amorphous Al2SiO5, reaction Si-O + HCl → Si-Cl + H-O of one molecule with one Si-O bond, at one 1.61 Å bond picked as typical, with the attacked Si bonded to 4 O, and the leaving O to 2 Si at an angle of 144° to the bond | r²SCAN on r²SCAN+rVV10 geometries (remark: barely checked against measurements; a learned potential made the glass; other bonds change too; probably about 0.2 eV too low, to judge by coupled cluster on molecules; the search is unsure in glasses with a metal; includes a lasting rearrangement of the glass) | saddle-point energy (isolated molecule + pristine glass taken as zero): 2.74 eV
amorphous As2Se3 network, reaction Se-Se + H2O → Se-OH + H-Se of one molecule with one Se-Se bond, 3-bond average, typical sites | PBE0-D3(BJ) on r²SCAN+rVV10 geometries (remark: barely checked against measurements; a learned potential made the glass; probably about 0.2 eV too low, to judge by coupled cluster on molecules; many such bonds gave no path) | saddle-point energy (isolated molecule + pristine glass taken as zero): 1.83 eV | reaction barrier measured from the molecule's most stable state beside the bond: 2.22 eV